First-principles data

* Ca2GaSi3 (space group Pmm2, orthorhombic): PET-OMAD-S (machine-learned potential) volume 20.3 Å³ per atom
* cubic ZrN, +2.4% uniaxial strain along [001], other dimensions held: r2SCAN resistivity from phonons at 300 K (in the basal plane) 15.22 μΩ cm, resistivity from phonons at 300 K (along c) 19.88 μΩ cm, electron-phonon coupling constant λ 0.920, electrons' mean free path at 300 K 4.235 nm [measured: unstrained ZrN (Fm-3m): electron–phonon coupling constant = 0.67; unstrained ZrN (fcc, Fm-3m): resistivity = 21 μΩ cm]
* Mg4SnS3Se2 (space group Imm2, orthorhombic): PBEsol shear modulus (Hill average) 40.01 GPa, Young's modulus (Hill average) 100.2 GPa, Poisson's ratio (Hill average) 0.253, longitudinal speed of sound in a polycrystal 5.560 km/s, transverse speed of sound in a polycrystal 3.200 km/s
* Hf3TiBi2P2 (space group P3m1, trigonal): r2SCAN volume 20.7 Å³ per atom
* AgCuCl6 (space group P312): LDA lowest optical phonon at the zone centre (negative if imaginary) 86.82 cm⁻¹
* ZrMo5Ge2 (space group P-4m2, tetragonal): MACE-MPA-0 (machine-learned potential) volume 16.1 Å³ per atom
* AuCoP (space group P4/nmm, tetragonal): SOGGA density of states within about 0.2 eV of the Fermi level 0.976 states/eV per atom
* Cu2MnZrS4 (space group Fmm2, orthorhombic): r2SCAN volume 20.3 Å³ per atom
* Mg3Hf2TiIr3Al3 (space group Imm2, orthorhombic): r2SCAN lattice constant a 4.477 Å, lattice constant b 13.42 Å, lattice constant c 6.341 Å, density 9.895 g/cm³, mean distance to the nearest neighbour 2.697 Å, shortest distance from Al to its first shell of neighbours 2.709 Å
* CaMgPd6 (space group P4/mmm, tetragonal): PBEsol elastic constant C33 164.5 GPa, elastic constant C44 64.54 GPa, Poisson's ratio (Hill average) 0.355, longitudinal speed of sound in a polycrystal 4.527 km/s, transverse speed of sound in a polycrystal 2.146 km/s, elastic Debye temperature 286.7 K
* Hf5ZrO3 (space group P31m, trigonal): PBEsol elastic constant C33 318.1 GPa, elastic constant C44 113.5 GPa, Poisson's ratio (Hill average) 0.260, longitudinal speed of sound in a polycrystal 5.115 km/s, transverse speed of sound in a polycrystal 2.913 km/s, elastic Debye temperature 389.6 K
* wurtzite GaAs (space group P63mc, hexagonal): r2SCAN energy relative to the zinc blende structure 11.82 meV/atom
* Y2Fe4Si3Ge (space group Amm2, orthorhombic), -2.4% biaxial strain in the (001) plane: r2SCAN volume 14.6 Å³ per atom
* Al3AsSb2 (space group Pmm2): PET-OMat-S+D3(BJ) (machine-learned potential) elastic Debye temperature 305.2 K
* ScAgSe2 (space group C2/m), on the lattice of ScAgS2: r2SCAN calculated band gap 0.26 eV
* BaSrPdAg (space group Amm2), -1% biaxial strain in the (001) plane: HSE06 density of states within about 0.2 eV of the Fermi level 0.451 states/eV per atom, mean Fermi velocity 5.571 10⁵ m/s, energy relative to the unstrained cell 1.022 meV/atom, mean in-plane stress, positive in tension -0.521 GPa
* K3InP2 (space group Ibam, orthorhombic): optB86b-vdW (remark: doubtful: it includes the strain energy of another functional's geometry) energy of formation -0.43 eV per atom
* Ca2Cu2SiGe (space group P-6m2, hexagonal), on the lattice of Ca2Zn2SiGe: r2SCAN calculated band gap 0.00 eV
* Ga3AlP2N2 (space group Amm2, orthorhombic): PET-OMat-S (machine-learned potential) volume 15.7 Å³ per atom
* BaHfAs2O8 (space group P-3): PBEsol shear modulus (Hill average) 28.04 GPa, Young's modulus (Hill average) 65.57 GPa, elastic constant C11 63.26 GPa, elastic constant C12 -0.23 GPa, elastic constant C13 28.54 GPa
* Ni3InSi2 (space group P6/mmm, hexagonal): AM05 density of states within about 0.2 eV of the Fermi level 0.295 states/eV per atom
* Cu10InSn (space group C2/m, monoclinic): PET-MAD-S 1.6 (machine-learned potential) lowest optical phonon at the zone centre (negative if imaginary) 49.98 cm⁻¹
* Sc4Fe3Ru (space group Im-3m, cubic): HSE06 (remark: doubtful: the cell isn't fully relaxed) density of states within about 0.4 eV of the Fermi level 0.305 states/eV per atom, spin polarisation near the Fermi level 63.41 %, highest zone-centre vibration of the computed cell 287.6 cm⁻¹, largest spin moment on one atom 3.245 μB, energy of mixing from ScFe and ScRu in the Pm-3m structure -141.4 meV/atom
* Cd2ZnS3 (space group P3m1, trigonal): Stillinger-Weber (force field) lowest optical phonon at the zone centre (negative if imaginary) 78.68 cm⁻¹